CH₃CH(CH₃)OH* → CH₃CH(CH₂)OH* + H* on Rh(111) precovered with 9.9 CO/nm², lateral cell area: 1.01 nm² / harmonic transition-state theory on RPBE//rev-vdW-DF2 (remark: any barrier to entering the layer is left out; may be too fast, as any rise to the separated fragments isn't counted) / log10 of the reaction probability per collision from the gas (300 °C, if the layer doesn't block it): -24.5
amorphous phase of In-Ga-Zn-O with 1:3:2 cation stoichiometry, Ga atom (with a share of the trapped electrons; neighbours O at 1.84, 1.96 and 2.03 Å; nearest metal Zn at 2.53 Å; 1.61 Å from the defect) at an O vacancy (charge 0; the missing O was bonded to 1 In, 1 Ga and 1 Zn; nearest metals Zn at 1.5 Å, Ga at 1.6 Å, In at 2.5 Å, Ga at 3.1 Å and Ga at 3.1 Å) / LAK ΔSCF on r2SCAN geometries (remark: not checked against measurements; a learned potential made the glass) / core-level Ga 2p binding-energy shift (relative to its element's mean in the defect-free film): -0.44 eV
BH₃(ads) on F-precovered Ru(0001) with an F areal density of 11.8 × 10^14 cm⁻², lateral cell area: 1.02 nm² / r2SCAN+rVV10//rev-vdW-DF2 (remark: the same calculation in rev-vdW-DF2 missed its lab check on clean surfaces) / adsorption energy (negative if bound): -1.54 eV / change in adsorption energy from the clean surface (positive if weaker): 1.80 eV
amorphous phase of In-Ga-Zn-O with 3:1:2 cation stoichiometry, O atom (bonded to 3 In and 1 Zn at 1.88 to 2.28 Å), melt-quench model no. 6, without defects / LAK on r2SCAN geometries (remark: such values missed their lab check; a learned potential made the glass) / quadrupole coupling C_Q of ¹⁷O: -2.64 MHz
a-HfO₂ with a surface OH coverage of 6.7 per nm², reaction O-[C5H13O2Si]* + Hf(NMe2)4 → O-Hf(NMe2)3* + [C5H13O2Si]NMe2* (Hf(NMe2)4 = tetrakis(dimethylamido)hafnium) at a full inhibitor layer of trimethoxy(propyl)silane (bound by Si(nPr)(OMe)3 + H* → SiC5H13O2* + CH4O; 2.5 per nm²), 1.19 nm² supercell, gas pressure 10 Pa / transition-state theory on optB88-vdW//r2SCAN+rVV10 (remark: not checked against measurements; from a constrained structure, not a true saddle; one patch of a glass that a learned potential made; the final products' energy is unknown; with estimated vibrations) / log10 of the net rate per site in s⁻¹, ignoring competing reactions (150 °C): -39.5 / log10 of the net rate per site in s⁻¹, ignoring competing reactions (250 °C): -33.5 / log10 of the net rate per site in s⁻¹, ignoring competing reactions (350 °C): -29.3
the gas-phase dissociative ionization e⁻ + TiCl3(OMe) → TiCl3 + OCH3⁺ (rearranged) + 2 e⁻ / r2SCAN-D4//ωB97X-D3(BJ) (remark: not checked against measurements) / thermochemical threshold energy at 0 K: 11.60 eV
Cu2O(100) with 5.6 bridging OH per nm² (a model of copper's native oxide), carrying the product of O-H* + Ru(PhEt)(Et-chd) → O-Ru(PhEt)(Et-chd·H)*, reaction Ru(PhEt)(Et-chd·H)* + H2 → RuH(PhEt)* + Et-chd·H2, slab cell with a surface area of 1.43 nm² / rev-vdW-DF2//r2SCAN+rVV10 (remark: not checked against measurements; a lower path may exist; a spin crossing wasn't calculated; an unconfirmed saddle; its electronic state is in doubt; the path was followed in a higher electronic state; the saddle may be that of another motion) / activation barrier (from the adsorbed state): 0.96 eV / transition-state energy (relative to the separated reactants): 0.87 eV
gaseous Al(Me-amd)I2, 10 Pa in 100 Pa of N2, Me-amd: N,N'-dimethylacetamidinate / unimolecular rate theory on ωB97M-V//PBE0-D3(BJ) (remark: this method missed its lab check on main-group rates) / log10 of an upper bound on the total one-step unimolecular decomposition rate in s⁻¹ (100 °C): -23.1 / log10 of an upper bound on the total one-step unimolecular decomposition rate in s⁻¹ (200 °C): -15.3 / log10 of an upper bound on the total one-step unimolecular decomposition rate in s⁻¹ (300 °C): -10.2 / log10 of an upper bound on the total one-step unimolecular decomposition rate in s⁻¹ (400 °C): -6.6 / temperature at which an upper bound on the total one-step unimolecular decomposition rate reaches 0.01 s⁻¹: 595 °C
V_GaH_2 near the interface of amorphous SiO₂ on amorphous InGaZnO₄, 2.6 Å into the a-InGaZnO₄ from interface 1 / hybrid DFT (HSE06) (remark: one site in one model; shallow levels aren't counted; includes a wider rearrangement of the stack) / stable charge with the Fermi level at the VBM of amorphous InGaZnO4: 4 e / stable charge with the Fermi level at the CBM of amorphous InGaZnO4: -1 e
O vacancy with added H near the interface of SiO2 on 4H-SiC(11-20), 0.6 Å into the a-SiO₂ from interface 1 / TASK (remark: one site in one model; shallow levels aren't counted; the passivant doesn't stay bonded at the defect) / stable charge with the Fermi level at the VBM of 4H-SiC: 1 e / stable charge with the Fermi level at the CBM of 4H-SiC: -1 e
Si(100)-(2×1), with one NH2 and one H on each dimer, and every NH2 on the same side of the row, band of the Hf-Cl stretch of Cl bonded to Hf (mixed with the motion of the slab's own bonds; the lower in wavenumber of 2 such; one mode per cell) at the reacting site after the step N-H* + HfCl4 → N-HfCl3* + HCl, 1.2 nm² cell / rev-vdW-DF2 (remark: the product may have lower forms) / mean length of the stretching bonds: 2.416 Å
one silver atom on free-standing monolayer 1H-WS₂ with oxygen in place of one sulfur of the upper face, at the energy maximum along the penetration reaction coordinate / r2SCAN+rVV10 / height above the sheet's mid-plane: -0.08 Å / Bader charge of Ag: 0.22 e / Hirshfeld moment of Ag: 0.06 μB / net spin moment: 1 μB / shortest Ag-O distance: 2.13 Å / shortest Ag-W distance: 2.40 Å
solute Ru at the Σ9 (111)/(1̄1̄5) asymmetric grain boundary ([11̄0] tilt axis) in fcc copper, 1 solute atom per 1.00 nm² / DFT (r2SCAN) (remark: only its sign was checked against measurements) / Rice-Wang change in the work of separation per solute atom (negative if embrittling) (solute at its most stable site on either fracture surface): 0.11 eV / change in the work of separation per area (solute at its most stable site on either fracture surface): 0.02 J/m²
V_O+H complex in a-InGaO with In:Ga = 1:2, charge state -1, H bonded to Ga (1.52 Å), closest O 2.22 Å away from H / DFT (r2SCAN) (remark: a learned potential made the glass; this method's wavenumbers just missed their lab check) / highest harmonic wavenumber of H: 2141 cm-1 / Bader charge of H: -0.39 e
a shorted capacitor of polar (Pca21) Hf0.5Zr0.5O2 (001) between Si-ended CoSi2(001) electrodes, 8 cation planes thick, ordered alloy, fluorite-type CoSi2 strained to fit the film, abrupt single-domain model, polarization counted from cubic fluorite, with 1 O removed for each outermost cation at its top interface, polarized toward the top interface / r2SCAN+rVV10 (remark: not checked against measurements) / mean out-of-plane polar cation-anion offset in the bulk: 0.29 Å
gaseous Mo(NtBu)2(NMe2)⁻, anion of: bis(tert-butylimido)(dimethylamido)molybdenum / ωB97M-V//ωB97X-D3(BJ) / ground-state spin multiplicity: 1